First-principles data

DFT (r2SCAN) gives Hf<sub>3</sub>Zr<sub>3</sub>B<sub>3</sub>N<sub>2</sub> (#8) a V/N of 14.4 Å³ per atom.

DFT (r2SCAN) predicts that In<sub>3</sub>Ga<sub>2</sub>Te<sub>5</sub> (#139) has a V/N of 28.4 Å³ per atom.

r2SCAN+D4 gives GaAlP2 (P21/m) a V/N of 20.5 Å³ per atom.

SOGGA gives Pd<sub>4</sub>Cu<sub>5</sub> (#139) a V/N of 12.8 Å³ per atom.

PET-OMAD-S (machine-learned potential) predicts that Hf<sub>3</sub>CP (#63) has a V/N of 15.6 Å³ per atom.

DFT-PBEsol gives Pt8Zn4SiGe3 (Cm) a V/N of 16.0 Å³ per atom.

MACE-MPA-0 (machine-learned potential) gives K2YO6I (Fm-3m) a V/N of 14.6 Å³ per atom.

r2SCAN+D3(BJ) gives TaSe<sub>3</sub> (#11) a V/N of 21.8 Å³ per atom.

hybrid DFT (HSE06) predicts that Cs<sub>8</sub>AgAuBr<sub>6</sub> (#71) has a V/N of 51.0 Å³ per atom.

DFT-PBEsol predicts that FeCo2NiPd (P-1) has a V/N of 11.5 Å³ per atom.

DFT-PBEsol predicts that Y<sub>3</sub>CuGa<sub>2</sub>Al<sub>3</sub> (#189) has a V/N of 19.3 Å³ per atom.

optB88-vdW gives Sr2TeBr2 (R-3m) a V/N of 37.1 Å³ per atom.